Computed values

## O vacancy with 2 added H atoms near the amorphous Al2O3/amorphous InGaZn4O7 interface, a-Al2O3 side of interface 1, d = 0.7 Å
HISS results
remark: one site in one model; a metastable level in HSE06; the passivant doesn't stay bonded at the defect; includes a wider rearrangement of the stack; the same calculation in HSE06 missed its lab check
defect level (+3/+2) above EV of a-InGaZn4O7: 1.50 eV